Task: estimate the PBEsol result for the N adatom on the (111) surface of cobalt (space group No. 225) (surface: vicinal (332) (unreconstructed), step: B (close-packed, triangular microfacet), terrace width: 11.3 Å, coverage: 1 N/7.3 Å of step, site: mid-terrace fcc hollow, coordination: 3 Co_terrace) (remark: not checked against measurements; on a coarse k-mesh; may be a saddle).
Answer: energy relative to the most stable mid-terrace site 0.20 eV

Task: estimate the G0W0@ωB97X-D3(BJ)//ωB97X-D3(BJ) result for gaseous Ir(NMe2)2 (name: bis(dimethylamido)iridium) (remark: not checked against measurements).
Answer: IE of occupied level 7, numbered from the top with degenerate levels merged 10.0 eV, IE of occupied level 8, numbered from the top with degenerate levels merged 10.2 eV, IE of occupied level 9, numbered from the top with degenerate levels merged 10.9 eV, IE of occupied level 10, numbered from the top with degenerate levels merged 13.1 eV, IE of occupied level 11, numbered from the top with degenerate levels merged 13.4 eV and IE of occupied level 12, numbered from the top with degenerate levels merged 13.8 eV